At the HSE03 level, TiAg3 in P63/mmc (-2% biaxial strain in the (0001) plane) shows a DOS near E$_{F}$ (about ±0.2 eV) of 0.494 states/eV per atom, a degree of spin polarisation around E$_{F}$ of 19.15 % and a largest atomic spin magnetic moment of 1.480 μB. According to PBEsol, Ba$_{2}$Mg$_{2}$CuAg in Imma has an enthalpy of formation of -0.1 eV per atom. According to PBEsol, InSbSe$_{2}$ in R$\bar{3}$m has a compression modulus of 47 GPa. At the PBEsol level, Sr$_{2}$Ru$_{2}$NiIrAs$_{4}$ in C222 (-2.4% biaxial strain in the (010) plane) shows a frequency of the lowest Γ-point optical mode (negative values denote imaginary frequencies) of 28.95 cm⁻¹. At the rev-vdW-DF2 level, Ti2WNbRu4 in P4/mmm shows an enthalpy of formation of -0.3 eV per atom. According to HSE06, PdZn$_{7}$ in Fm$\bar{3}$m has a calculated VBM–CBM gap of 0.0 eV. According to optB88-vdW, ordered Hf$_{0.5}$Ti$_{0.5}$Ge in R$\bar{3}$m has a DOS near E$_{F}$ (about ±0.2 eV) of 0.293 states/eV per atom and a mean carrier speed at the Fermi energy of 3.859 10⁵ m/s. According to HSE06, LaTaAs in P4/nmm (remark: doubtful) has a DOS near E$_{F}$ (about ±0.2 eV) of 0.696 states/eV per atom. According to HSE06, scandium orthoniobate in I4$_{1}$/a has an enthalpy of formation of -3.2 eV per atom. At the r2SCAN level, Hf$_{2}$TiGeO$_{8}$ in C222 (on the lattice of Hf2SnGeO8) (remark: doubtful: two programs disagree under PBEsol) shows a frequency of the lowest Γ-point optical mode (negative values denote imaginary frequencies) of 33.42 cm⁻¹. At the r2SCAN level, SrCa$_{3}$Au$_{2}$Sb$_{2}$ in P$\bar{4}$m2 shows a m$_{h}$* (harmonic average over directions) of 0.101 m₀, a highest Γ-point phonon frequency of the simulation cell of 212.7 cm⁻¹ and a mixing enthalpy with respect to Fm$\bar{3}$m Sr$_{2}$AuSb and Fm$\bar{3}$m Ca$_{2}$AuSb of 9.259 meV atom⁻¹. According to B3LYP, CN in Pnnm (-1% uniaxial strain along [010]) has a frequency of the lowest Γ-point optical mode (negative values denote imaginary frequencies) of 281.7 cm⁻¹. According to PBEsol, KAuC$_{2}$ in P4/mmm has an average volume per atom of 23 Å³/atom. According to r2SCAN, Ga$_{2}$Al$_{2}$As$_{3}$P in Cmm2 has an average volume per atom of 22 Å³/atom. According to MACE-MPA-0 (machine-learned potential), TaNi$_{4}$Cu in F$\bar{4}$3m has a frequency of the lowest Γ-point optical mode (negative values denote imaginary frequencies) of 74.04 cm⁻¹. According to r2SCAN+D3(BJ), zirconium disulphide in R$\bar{3}$m (at 1 GPa) has an average volume per atom of 23 Å³/atom.